RuAl2 (#139), +2% strain along the [110] axis, no transverse cell relaxation / r²SCAN / average nearest-neighbor distance ⟨dNN⟩ 2.585 Å / shortest Ru nearest-neighbour distance 2.585 Å / first-shell Ru bond distance (max.) 3.153 Å
BaSrLaFeO6 (#216) / r²SCAN (remark: not the ground state) / magnetic moment per atom 0.30 μB per atom
Cu2HgSiSSe3 (Cm) / GGA-PBEsol / extinction coefficient κ (λ = 193 nm) 1.884
HgZnO2 (#166), (10-10)-plane biaxial strain: -1.6% / HSE (remark: doubtful: a label or description may not fit the structure that was computed) / a 3.260 Å / c-axis length 17.83 Å / theoretical density 9.297 g/cc / average nearest-neighbor distance ⟨dNN⟩ 2.002 Å / shortest Hg nearest-neighbour distance 1.963 Å / first-shell Hg bond distance (max.) 1.963 Å
Pt5Au (#189) / optB88-vdW / heat of formation 0.10 eV/atom
InGaB2As4 (#8), P = 10 GPa / r2SCAN-L / optical transition energy (median) 4.370 eV
C6H8N2O2Se (#14) / rVV10 (remark: without LO-TO splitting) / maximum zone-center phonon frequency (no LO-TO splitting) 3510 cm⁻¹
CoCu2In3 (#164) / PET-OMat-S (machine-learned potential) / volume 16.4 Å³/atom
POCl3 (Pmn21), at 4.5 GPa / OFR2 / strong optical absorption onset E_onset at 10 μm⁻¹ 5.555 eV / reflectivity at 589 nm 9.194 % / index of refraction n for 589 nm light 1.870 / extinction coefficient κ (λ = 589 nm) 0.000 / index of refraction n for 193 nm light 2.289 / extinction coefficient κ (λ = 193 nm) 0.490
Ba4NiAgO8 (Cmmm), -2% uniaxial strain along [100] / PET-OMat-S (machine-learned potential) / elastic strain energy 2.417 meV atom⁻¹ / uniaxial stress σ (positive in tension) -2.476 GPa
SnGeTe3 (#14) / r2SCAN+rVV10 / volume 33.5 Å³/atom
CrPd2 (#11), (001)-plane biaxial strain: -1.2% / r²SCAN / magnetic moment per atom 0.00 μB per atom
Ta2W2Ir (I4/mmm) / DFT-LDA / heat of formation -0.20 eV/atom
PdGaCl6 (#2) / r²SCAN / heat of formation -0.78 eV/atom
BiSb5Te9 (P3m1), on the lattice of InSb5Te9 / HSEsol / calculated minimum direct band gap 0.376 eV
CaPb2Te2Se (#71) / PET-OMat-S (machine-learned potential) / volume 32.9 Å³/atom